Crystal & Space group & System & Method & Calculated direct gap E$_g$,dir [eV] \\
\hline
Hf2 O9 Pb3 Zr1 & P4/mmm & under an applied pressure of 5 GPa & HSE06@PBE & 3.489 \\